Within r2SCAN meta-GGA, a Ga atom (bonded to 4 O; 2.43 Å from the defect) at interstitial H (charge -1; as a hydroxyl; nearest metals Ga at 2.4 Å, Zn at 2.6 Å, In at 2.6 Å, Ga at 3.0 Å and Ga at 3.1 Å) in InGaZnO4 (amorphous, low density, 4.75 g/cm³) (remark: such values missed their lab check; a learned potential made the glass; metals trap two of the electrons, and in HSE06 such forms are almost never as stable as charge +1; includes a lasting rearrangement of the glass) is found to have a ⁷¹Ga quadrupolar coupling constant C_Q of 27.3 MHz and an EFG tensor asymmetry of 0.46.